Computed values

1. ZnSnO2 (space group P4mm): r2SCAN (remark: doubtful: it includes the strain energy of another functional's geometry) energy of formation -1.29 eV/atom
2. CaCl2, sheet, +3% uniaxial strain in its plane, at right angles to a shortest lattice vector: LDA energy relative to the unstrained cell 3.176 meV/atom, uniaxial stress, positive in tension 0.744 N/m
3. Ge₂In₂STe₄ (space group Cm, #8): r2SCAN lattice constant a 13.53 Å, lattice constant b 5.897 Å, lattice constant c 9.416 Å, density 5.650 g/cm³, mean distance to the nearest neighbour 2.690 Å, β of the conventional cell 134.1 °
4. Sb₅Sn (space group R32, #155): PBEsol density of states within about 0.2 eV of the Fermi level 0.553 states/eV per atom
5. Ca2Sc2CAs2 (space group P-6m2): PBE lowest optical phonon at the zone centre (negative if imaginary) 75.23 cm⁻¹
6. Mo₂ZrO₈, nanosheet, +2% in-plane biaxial strain: r2SCAN mean in-plane stress, positive in tension 1.664 N/m
7. TiSe₂O₆ (space group P2₁/c, #14): PBE theoretical smallest direct gap 2.570 eV
8. ordered SrZr₀.₅Ti₀.₅O₃ (space group Fm3̄m, #225), +3% strain along [111], no Poisson relaxation: PBEsol energy relative to the unstrained cell 9.553 meV/atom, uniaxial stress, positive in tension 7.814 GPa